Computed values

ordered In₀.₅Ga₀.₅S₀.₂₅Se₀.₇₅ (space group Pm, #6), -2.4% biaxial strain in the (001) plane; HSE06+D3; cell length a: 6.515 angstrom; unit-cell parameter b: 3.733 angstrom; lattice constant c: 8.743 angstrom; ρ: 5.141 g/cm^3; mean distance to the closest neighbouring atom: 2.436 angstrom; shortest S–neighbor distance in the first coordination shell: 2.343 angstrom
barium fluorosilicate (space group Fm-3m, #225); HSE06; effective mass of electrons: 0.63 m_e
hcp Ru (space group P63/mmc); GFN1-xTB (tight binding); B0: 217 GPa; vs experiment: bulk modulus 321 GPa (hexagonal)
LaPtSnSi (space group Cmcm, #63); LDA; DOS near EF (about ±0.2 eV): 0.362 states/eV per atom
TaTi2O6 (space group P312); HSE06; maximum atom-resolved spin moment: 0.807 μB
BiCrCl₆ (space group C2, #5), on the lattice of BiCrBr6; HSE06 (remark: doubtful); hole conductivity effective mass (directional harmonic mean): 7.470 m_e
C₄H₄O₂ (space group P2₁, #4), +2% biaxial strain in the (001) plane; r2SCAN+rVV10; theoretical electronic band gap: 3.9 eV
PbTaNbO6 (space group P-1), P-1 order with 33% unlike pairs; PBEsol (remark: doubtful: it relaxed to a cell whose proportions differ from the given one's by over 8%); enthalpy of formation: -2.5 eV per atom
In₂BAl₂P₅ (space group I-4m2, #119); MACE-MPA-0 (machine-learned potential) (remark: without LO-TO splitting); maximum zone-center phonon frequency (no LO-TO splitting): 454 cm⁻¹
Ag8Bi2Sb (space group C2/m); r2SCAN; ρ: 9.737 g/cm^3; mean distance to the closest neighbouring atom: 2.843 angstrom; cell length a: 7.085 angstrom; unit-cell parameter b: 13.40 angstrom; lattice constant c: 5.648 angstrom; conventional unit cell angle β: 116.8 °
Ni₆AlS₂ (space group I4mm, #107); PET-OMat-S (machine-learned potential); Hill-averaged shear modulus GH: 63.68 GPa; VRH Young's modulus: 166.2 GPa; single-crystal elastic constant C11: 202.0 GPa; single-crystal elastic constant C12: 111.5 GPa; single-crystal elastic constant C13: 106.2 GPa; single-crystal elastic constant C33: 229.5 GPa
Mg2PbCl6 (space group P-31m), -1.5% biaxial strain in the (0001) plane; TM; atomic volume: 24 A^3/atom
UCo₄In (space group F-43m, #216); PET-OMat-S (machine-learned potential); B0: 158 GPa
MoNbRu₄Co₂ (space group Pmm2, #25); PBEsol; DOS near EF (about ±0.2 eV): 0.935 states/eV per atom
La₂Ni₃Pd₄ (space group Fmmm, #69); MACE-MPA-0 (machine-learned potential); atomic volume: 18 A^3/atom
SnWSSe₃ (space group Pm, #6); LDA; DOS near EF (about ±0.2 eV): 0.266 states/eV per atom